First-principles data

Compound, Symmetry, Theory, Bulk elastic modulus [GPa]
monoclinic In3AlGaSbAs4, Cm, MACE-MPA-0+D3(BJ) (machine-learned potential), 58